Computed values

We ran LDA on Si-doped polar orthorhombic Hf0.5Zr0.5O2 (Pca2₁) with Si on 6.25% of cation sites (in-plane lattice fixed to the polar phase's (001) plane at -1% biaxial strain, most stable orientation of this phase, one Hf15Zr15Si2O64 special quasirandom structure) (remark: not checked against measurements; the monoclinic phase is strongly distorted) and found that its energy relative to the monoclinic film is 21.2 meV per formula unit. We ran HSE06 on r2SCAN+rVV10 geometries on the tetragonal polymorph of HfO2 (P42/nmc) with silicon replacing 6.25% of the host cations (in-plane lattice fixed to the polar phase's (001) plane at +2% biaxial strain, most stable orientation of this phase, one Hf30Si2O64 special quasirandom structure) (remark: the same calculation in r2SCAN+rVV10 missed its lab check; the tetragonal cell is distorted, and is tetragonal only on average) and found that its energy relative to the monoclinic film is 55.0 meV per formula unit. When the tetragonal polymorph of ZrO2 (P42/nmc) with germanium replacing 6.25% of the host cations (in-plane lattice fixed to the polar phase's (001) plane at +3% biaxial strain, most stable orientation of this phase, one Zr30Ge2O64 special quasirandom structure) is calculated with HSE06 on r2SCAN+rVV10 geometries (remark: the same calculation in r2SCAN+rVV10 missed its lab check; the tetragonal cell is distorted, and is tetragonal only on average), the energy relative to the monoclinic film is 36.2 meV per formula unit. When ZrO2 + 6.25 at.% Si (cation basis), orthorhombic Pbca, antipolar (in-plane lattice fixed to the polar phase's (111) plane at +2% biaxial strain, most stable orientation of this phase, one Zr30Si2O64 special quasirandom structure) is calculated with r2SCAN (remark: not checked against measurements), the energy relative to the monoclinic film is 50.1 meV per formula unit. We ran r2SCAN+rVV10 on Ga-doped tetragonal (P42/nmc) Hf0.5Zr0.5O2 with Ga on 6.25% of cation sites and compensating vacancies on 1.56% of O sites (in-plane lattice fixed to the polar phase's (111) plane at +3% biaxial strain, most stable orientation of this phase, one Hf15Zr15Ga2O63 special quasirandom structure) (remark: this method missed its lab check; the tetragonal cell is distorted, and is tetragonal only on average) and found that its energy relative to the monoclinic film is 19.0 meV per formula unit.